Calculated properties

LAK ΔSCF on r2SCAN geometries predicts that an O atom (neighbours Ga at 1.96 Å (which has 4 O), Ga at 1.97 Å (4 O), Zn at 2.07 Å (3 O), Zn at 2.07 Å (4 O); 1.94 Å from the defect) at an O vacancy holding one H (charge +1; as H on metal; the missing O was bonded to 1 In, 1 Ga and 1 Zn; nearest metals Zn at 1.8 Å, Ga at 2.2 Å, In at 2.2 Å, Ga at 3.2 Å and Zn at 3.7 Å) in low-density amorphous InGaZnO$_4$ (4.75 g/cm³) (remark: not checked against measurements; a learned potential made the glass; without the cell's charged background, about 0.2 eV higher per unit of positive charge) has an O 1s binding energy relative to the average for oxygen in the defect-free film of 0.83 eV.
RPBE on rescaled r2SCAN geometries gives a free-standing (110) slab, 0.63 nm thick, of rhodium aluminide (RhAl) (Pm$\bar{3}$m) (3 atomic layers, with 8 H atoms/nm² adsorbed in an ordered layer on the top face, 300 K, current along [001]) (remark: not checked against measurements) a Sharvin conductance per unit width of 6.10 G₀/nm, a ballistic Landauer conductance per cross-sectional area G/A of 0.738 ×10¹⁵ S/m², a ballistic conductance per unit area relative to bulk of 1.54, a conductivity relative to bulk at the same constant relaxation time of 1.22 and a ballistic conductance normalised by that of the bare film for the same transport direction of 0.928.